## cubic RaRbF6 (space group #200), -1% uniaxial strain parallel to [001]
r2SCAN+SOC results
near-Fermi-level density of states (DOS, window half-width ≈ 0.2 eV): 1.315 states/eV per atom
strain energy: 0.084 meV per atom
uniaxial stress (tension positive): -0.150 GPa

## tetragonal Zn4BeS5 (space group #119), +2.4% equibiaxial strain in (001)
r2SCAN results
(001) out-of-plane strain: -2.700 %

## Sc3Se (space group Cmcm)
r2SCAN results
remark: without LO-TO splitting
highest-frequency Γ mode without LO–TO splitting: 254 cm-1

## orthorhombic PdPt3V2 (space group #25)
HSE06 results
average volume per atom: 14.2 A^3/atom

## CaScCu2Ga2 (space group P-3m1)
HSE12 results
average volume per atom: 19.0 A^3/atom

## YCuOSe (space group P4/nmm)
SevenNet-l3i5 (machine-learned potential) results
E_f: -1.96 eV per atom

## orthorhombic VMoHfN3 (space group #44)
TM results
near-Fermi-level density of states (DOS, window half-width ≈ 0.2 eV): 0.547 states/eV per atom

## orthorhombic In3Zn3Co3ZrHf2 (space group #44)
r2SCAN+rVV10 results
average volume per atom: 15.8 A^3/atom